## missing O atom near the interface of amorphous HfO2 with amorphous SiO2, site in the amorphous HfO2 film, 0.3 Å off interface 1, bonds to 1 hafnium and 1 silicon
r²SCAN results
remark: one site in one model; a lower structure may be missing; the same calculation in HSE06 missed its lab check
+2/0 CTL referenced to the VBM of amorphous HfO2: 2.38 eV

## missing O atom near the interface of amorphous HfO2 with amorphous Al2O3, site in the amorphous HfO2 film, 0.5 Å off interface 2, bonds to 1 aluminum and 3 hafnium
r²SCAN results
remark: one site in one model; a metastable level in HSE06; the same calculation in HSE06 missed its lab check
+1/0 CTL referenced to the VBM of amorphous HfO2: 2.73 eV
0/-1 CTL referenced to the VBM of amorphous HfO2: 3.91 eV